CdIn2Zr2S8 in Imm2, (121) surface by r²SCAN+rVV10 -> specific surface energy 0.56 J/m^2
Ba3Ag2O5 in Cmcm by hybrid DFT (HSE06) -> calculated bandgap energy 1.21 eV
sodium titanium tantalum nitride NaTi2Ta2N5 in C2/m, (201) facet by DFT (PBEsol) -> specific surface energy 1.36 J/m^2
Rb4SrLa2HfO8 in Cmce by r²SCAN+rVV10 -> calculated bandgap energy 3.74 eV
RbMg6(BF4)F12 in C2/m by DFT (r2SCAN) -> density 2.82 g/cm³, energy above the convex hull of competing phases 38 meV atom⁻¹, cohesive energy (E_coh) 4.95 eV atom⁻¹
cesium titanium tantalum sulfide CsTiTa2S6 in P63/mcm by DFT (r2SCAN) -> rigidity modulus 17 GPa, elastic modulus (E) 44 GPa
magnesium hafnium ruthenium nitride Mg16Hf15RuN32 in P-4m2 by r²SCANh (remark: the magnetic order is undecided) -> magnetization M 0.03 μ_B/atom
half-Heusler ScPtSb in F-43m, (111) surface by r²SCAN+rVV10 (remark: may be polar) -> specific surface energy 1.74 J/m^2
Sr2Zn3O5 in Immm by DFT (r2SCAN) -> V/N 12.9 A^3/atom
calcium gallium selenide CaGa2Se4 in C2/m, (100) facet by r²SCAN+rVV10 -> ionisation energy 6.36 eV
Na2Mo3Te4 in P-1 by hybrid DFT (HSE06) -> calculated bandgap energy 1.28 eV
V2TeO7 in P21212 by DFT (r2SCAN) -> density 3.39 g/cm³, cohesive energy (E_coh) 5.18 eV atom⁻¹
CsAlWSi2N5 in P3 by r²SCAN+rVV10 -> bulk modulus B_0 44 GPa
SrPbIn2Ge8N14 in P-4 by DFT (r2SCAN) -> V/N 12.7 A^3/atom
InTa8W6Si14N35 in P-6 by DFT (PBEsol) -> V/N 12.1 A^3/atom
H2Si2O3 in C2 by hybrid DFT (HSE06) -> calculated minimum direct energy gap 8.44 eV
magnesium zinc fluoride Mg2ZnF6 in P42/mnm by DFT (r2SCAN) -> rigidity modulus 49 GPa, elastic modulus (E) 127 GPa
Zr2TeO7 in P21/c by TASK -> TASK-calculated energy separation between the lowest direct gap and the fundamental gap 0.00 eV
Th-Pd compound ThPd3 in Pm-3m, (111) facet, sites: 2 by the study of adsorption in the RPA (on RPBE's orbitals and structures) -> RPA site-preference energy of CO (top minus best other site) -0.09 eV
Li2MgGeSe4 in Pmn21 by hybrid DFT (HSE06) -> calculated minimum direct energy gap 2.88 eV, bandgap calculated with spin–orbit coupling (SOC) 2.76 eV
Al4As2Se3 in Imm2 by DFT (r2SCAN) -> rigidity modulus 28 GPa, elastic modulus (E) 71 GPa
yttrium magnesium tungsten oxide YMgWO5 in Pbam by DFT (r2SCAN) -> magnetization M 0.00 μ_B/atom
Cu2Zn2Ge3I12 in P-1, Ga-for-Ge substitution by the study of a defect (r²SCAN+rVV10, against HSE06's band edges) -> dopant E_form (mid-gap Fermi level) 0.78 eV
yttrium tungsten oxide Y3WO7 in Cmcm by r²SCAN+U -> rigidity modulus 69 GPa, elastic modulus (E) 183 GPa
La-Ni-Cd compound LaNi4Cd in F-43m, interstitial H by DFT (r2SCAN) -> binding energy of an extra hydrogen atom to the host lattice 0.47 eV, relaxation volume of one H interstitial 3.7 Å³, change in the cell's net magnetic moment due to a single hydrogen interstitial -0.67 μ_B
Ca12Ga8Al3Si12AsN36 in P1, (010) surface by DFT (r2SCAN) -> specific surface energy 1.39 J/m^2
Hf5Ge3B in P63/mcm, interstitial O by DFT (r2SCAN) -> binding energy of an extra oxygen atom to the host lattice 2.13 eV, relaxation volume of one O interstitial 10.8 Å³, change in the cell's net magnetic moment due to a single oxygen interstitial 0.00 μ_B
Li2Ca6Mg3ZrS12 in C2/m by DFT (r2SCAN) -> V/N 20.4 A^3/atom
palladium platinum sulfide PdPtS4 in P21/c by HSE06 with spin-orbit coupling -> E_g,dir − E_g (HSE06+SOC) 0.76 eV, SOC-induced band gap narrowing (HSE06) 0.03 eV
PoO(TeO3) in Pca21 by r²SCAN+rVV10 -> bulk modulus B_0 62 GPa
sodium molybdenum oxide Na2Mo2O7 in C2/m by DFT (PBEsol) -> rigidity modulus 15 GPa, elastic modulus (E) 39 GPa
YbNiRhAs2 in P4/nmm, (112) surface, no spin by DFT (r2SCAN) -> specific surface energy 0.98 J/m^2